According to r2SCAN+rVV10, P2N7H12Br in P-1 has a K$_0$ of 17 GPa.